[DFT-r2SCAN] LaYBiTe (Cm): unit-cell parameter a = 7.872 angstrom, cell length b = 4.535 angstrom, cell parameter along the c axis = 7.840 angstrom, mass density = 7.106 g cm⁻³, average nearest-neighbor distance ⟨d_NN⟩ = 3.169 angstrom, average distance between Te and its 6 nearest neighbours = 3.220 angstrom
[DFT-HSE06] chalcopyrite MgGeSb2, 1.5 GPa: computed energy band gap = 1.13 eV
[DFT-r2SCAN] Y2Pt3Cu (R-3m): E_f = -1.04 eV per atom
[SCAN] La2Ta3NbIr4 (C222): electronic density of states near the Fermi level (within about 0.4 eV) = 0.581 states/eV per atom
[MACE-MPA-0+D3(BJ) (machine-learned potential)] ordered Sr0.5Ca0.5Br2 (P2/m): atomic volume = 34.6 Å³ per atom
[AM05] Mg2TiAl (P4/mmm), on the lattice of Mg2TiSn: electronic density of states near the Fermi level (within about 0.2 eV) = 0.631 states/eV per atom, average band velocity magnitude at E_F = 3.527 10⁵ m/s
[MACE-MPA-0 (machine-learned potential)] CaY2Zn2Au (I4mm) (remark: without LO-TO splitting): maximum zone-center phonon frequency (no LO-TO splitting) = 177 1/cm
[DFT-HSE06] ScNb2B6 (P6/mmm) (remark: doubtful: it includes the strain energy of another functional's geometry): E_f = -0.94 eV per atom
[DFT-PBEsol] Sr3S2Te (P-3m1): Debye temperature (elastic) = 280.8 K
[DFT-PBEsol] rock-salt ZnO (Fm-3m), -0.5% uniaxial strain along [111]: energy difference ΔE with respect to the unstrained lattice = 0.176 meV/atom, uniaxial stress σ (positive in tension) = -1.072 GPa
[DFT-HSE06] TiIrCoAl (F-43m), 12 GPa: frequency of the lowest Γ-point optical mode (negative values denote imaginary frequencies) = 210.9 1/cm
[PET-OMAD-S (machine-learned potential)] BaGa3In (I4mm), using the BaGa3Al cell parameters (remark: without LO-TO splitting): maximum zone-center phonon frequency (no LO-TO splitting) = 201 1/cm
[DFT-r2SCAN] Ti3In (I4/mmm): E_f = -0.19 eV per atom
[DFT-PBEsol] Cd3Nb2O8 (C2/m): bulk modulus K = 106 GPa
[GFN1-xTB (tight binding)] Ga7P3As3Sb (R3m) (remark: without LO-TO splitting): maximum zone-center phonon frequency (no LO-TO splitting) = 339 1/cm
[DFT-r2SCAN] K2HfCl4Br2 (I4/m): ε(0) = 6.8